Calculated properties

PdGa2 (Fm-3m); r²SCAN; net spin moment 0.00 μB/atom
Rb₄V₂O₇ (P3̄m1, no. 164); r²SCAN; net spin moment 0.00 μB/atom
ilmenite CdTiO₃; r²SCAN; net spin moment 0.00 μB/atom
La₃CoN (Pnma, no. 62); r²SCAN; net spin moment 0.00 μB/atom
CoAuO₂ (P6₃/mmc, no. 194); r2SCAN+U; net spin moment 0.00 μB/atom
LiZrPt₂ (Fm3̄m, no. 225); r²SCAN; net spin moment 0.00 μB/atom
ScPd₃H₂ (I4/mmm, no. 139); r²SCAN; net spin moment 0.00 μB/atom
FrUTaO₆ (P4₁22, no. 91); r²SCAN; net spin moment 0.00 μB/atom
CaY₂C₆ (C2/m, no. 12); r²SCAN; net spin moment 0.00 μB/atom
Bi₂SnTe₂ (R3̄m, no. 166); r²SCAN; net spin moment 0.00 μB/atom
TaO(AsO₄) (Pnma, no. 62); PBEsol; net spin moment 0.00 μB/atom
Mg₃Tl (I4/mmm, no. 139); r²SCAN; net spin moment 0.00 μB/atom
CsIF (I4/mmm, no. 139); r²SCAN; net spin moment 0.00 μB/atom
Ag2Nb4O11 (Cmm2); HSE06; net spin moment 0.00 μB/atom
Sc(CN2)F (Pmmm); HSE06; net spin moment 0.00 μB/atom
NdRe₄Si₂ (Cmmm, no. 65); r²SCAN (remark: 4f moments left out); net spin moment 0.00 μB/atom
TlPbTe2Cl2 (P-1); r2SCAN+rVV10; net spin moment 0.00 μB/atom
PdSnS (P2₁3, no. 198); PBEsol; net spin moment 0.00 μB/atom
Li₄OBr₂ (P6̄, no. 174); r2SCAN+rVV10; net spin moment 0.00 μB/atom
KNaPb2O3 (C2); r²SCAN; net spin moment 0.00 μB/atom
Ta₂Ni₃Se₈ (Pbam, no. 55); r²SCAN; net spin moment 0.00 μB/atom
SrGe₂S₂ (P3̄m1, no. 164); r²SCAN; net spin moment 0.00 μB/atom
NbTe₄I (C2/c, no. 15); r2SCAN+D4; net spin moment 0.00 μB/atom
Cu₃Cd₂Zn (R3̄m, no. 166); r²SCAN; net spin moment 0.00 μB/atom
RbKGe₂Cl₆ (P2₁/m, no. 11); r2SCAN+rVV10; net spin moment 0.00 μB/atom
ScNi₂Si₂ (I4/mmm, no. 139); r²SCAN; net spin moment 0.00 μB/atom
Cs₂ZrAsF₃ (P3m1, no. 156); r²SCAN; net spin moment 0.00 μB/atom
LiCePO (P4/nmm); r²SCAN; net spin moment 0.00 μB/atom
Na2InGaTe4 (I-4); r2SCAN+rVV10; net spin moment 0.00 μB/atom
Cs₅SiP₃ (Pnma, no. 62); r2SCAN+rVV10; net spin moment 0.00 μB/atom
Y₂GeTe₇ (Cmmm, no. 65); r2SCAN+D4; net spin moment 0.00 μB/atom
TaSbBrF₇ (P1, no. 1); r2SCAN+rVV10; net spin moment 0.00 μB/atom